According to r²SCAN molecular dynamics, the recoil ejection of O from the surface of initially bare cubic TaN(100), then modified (added O: 5.2 per nm²) (kick along the outward normal to the O atom, which has 2 O-Ta bonds to the surface and is outermost, 0.77 nm² cell at 0 K, one trajectory after a recoil of 8.864 eV) has a height gained by the oxygen atom after 5.39 fs of 0.54 Å, a height gained by the oxygen atom after 11.87 fs of 1.06 Å, a height gained by the oxygen atom after 20.43 fs of 1.59 Å, a height gained by the oxygen atom after 29.12 fs of 2.01 Å, a height gained by the oxygen atom after 41.64 fs of 2.52 Å and a height gained by the oxygen atom after 58.81 fs of 3.08 Å.